DFT results

| formula | symmetry | system | method | remark | result | experiment |
|---|---|---|---|---|---|---|
| Pb₃MgSe₄ | P4̄3m | - | mBEEF | - | calculated smallest direct gap 1.393 eV | - |
| Ir₂VTiY | I4̄m2 | at the lattice parameters of YTiNbIr₂ | HSE06 hybrid DFT | - | calculated band gap 0.00 eV | - |
| LiGaSnSe4 | Ama2 | - | r2SCAN meta-GGA | - | formation energy -0.71 eV/atom | - |
| SnCdGe₂P₃As | P1 | - | MS-B86bl | doubtful: it includes the strain energy of another functional's geometry | formation energy 0.05 eV/atom | - |
| MgCa₄SrSe₆ | C2/m | - | SevenNet-0+D3(BJ) (machine-learned potential) | without LO-TO splitting | highest zone-center phonon frequency 227 cm-1 | - |
| CO₂ (carbon dioxide) | Pbcn | - | HSE06+D3 | - | mean electron effective mass 0.71 m_e | - |
| AuRbC₂ | P4₂/mmc | - | DFT (PBEsol) | - | formation energy 0.27 eV/atom | - |
| Ni₂Pt₂CoMn | P2/m | - | PBEsol+SOC | - | density of states within about 0.2 eV of the Fermi level 1.224 states/eV per atom; largest spin moment on one atom 3.191 μB; largest orbital moment on one atom, in size 0.047 μB | - |
| SnMgPSb | I2₁2₁2₁ | - | r2SCAN meta-GGA | - | calculated smallest direct gap 0.805 eV | - |
| RaAs₂O₆ | P3̄1m | under uniaxial strain of +1.6% in the [11̄00] direction | DFT (PBEsol) | - | mean electron effective mass 0.40 m_e | - |
| Hf5Ru3 | P4/mmm | - | WC | - | calculated band gap 0.00 eV | - |
| BaCa2Al | Cmcm | on the lattice of BaCa2Sn | r2SCAN-L | - | density of states within about 0.2 eV of the Fermi level 1.102 states/eV per atom | - |
| GaW₂C | R3m | at the lattice parameters of Nb₂GaC | r2SCAN meta-GGA | - | calculated band gap 0.00 eV | - |
| Li₇SbO₆ | R3 | - | DFT (PBEsol) | - | mean electron effective mass 0.67 m_e | - |
| Ni₆PtCoSi₈ | Pm | (001) biaxial strain, ε∥ = -3%, ε⊥ = 0 | GFN1-xTB (tight binding) | doubtful: it relaxed to a cell whose proportions differ from the given one's by over 8% | energy relative to the unstrained cell 16.37 meV/atom; mean in-plane stress, positive in tension -7.215 GPa | - |
| LaAu6Si2 | P4/mmm | +1.6% biaxial strain in the (001) plane | HSE06 hybrid DFT | - | density of states within about 0.2 eV of the Fermi level 0.334 states/eV per atom; mean in-plane stress, positive in tension 0.797 GPa | - |
| Sn₃NiRu₂ | Cmmm | at the lattice parameters of Fe₂NiSn₃ | r2SCAN meta-GGA | - | calculated band gap 0.00 eV | - |
| Ga5N4P | I-4m2 | - | GFN1-xTB (tight binding) | - | volume 14.8 Å³/atom | - |
| Ni₃Rh | Pmmn | - | DFT (PBEsol) | - | volume 11.3 Å³/atom | - |
| C₂₀H₈N₂S₄ | P2₁ | at 3 GPa | optPBE-vdW | doubtful | hole mass (harmonic mean over directions) 6.330 m_e | - |
| BiInK₂I₆ | R3 | - | DFT-LDA | without LO-TO splitting | highest zone-center phonon frequency 111 cm-1 | - |
| Mg6TiO8 | Fm-3m | +2% uniaxial strain along [001] | rigid-ion Morse (force field) | - | lowest optical phonon at the zone centre (negative if imaginary) 148.8 cm⁻¹ | - |
| TiVAs₂ | Pmc2₁ | - | PBEsol+DMFT | - | calculated band gap 0.00 eV | - |
| cadmium tin diphosphide chalcopyrite | - | ε_biax = -1% in the (100) plane | HSE06 hybrid DFT | - | calculated band gap 1.23 eV | unstrained CdSnP2 (chalcopyrite, I-42d): band gap 1.17 eV (direct, lowest interband transition A) |
| GaNa₄I₅ | C2/m | - | r2SCAN meta-GGA | - | calculated band gap 3.47 eV | - |
| Bi₃La₄Te | P2/c | ε_biax = -1% in the (100) plane | HSE06 hybrid DFT | - | calculated band gap 0.00 eV | - |
| Mo₃Ti₄ | R3̄m | - | r2SCAN meta-GGA | - | bulk modulus 168 GPa | - |
| MgLi₂GeTe₄ | I4̄ | - | DFT (PBEsol) | - | elastic Debye temperature 154.3 K | - |
| VZrSi₂O₇ | C2 | spins antiparallel between neighbouring (001) planes | DFT (PBEsol) | - | net magnetic moment 0.00 μB/atom | - |
| Al₂Au₂Li₂Sr | R3̄m | at the lattice parameters of SrMg₂Au₂Al₂ | WC | - | density of states within about 0.2 eV of the Fermi level 0.523 states/eV per atom | - |
| CrVB₂ | P1̄ | - | r2SCAN meta-GGA | - | formation energy -0.65 eV/atom | - |
| Pd₂HfBaSb₂ | P3̄m1 | - | MS-PBEl | - | density of states within about 0.2 eV of the Fermi level 0.382 states/eV per atom | - |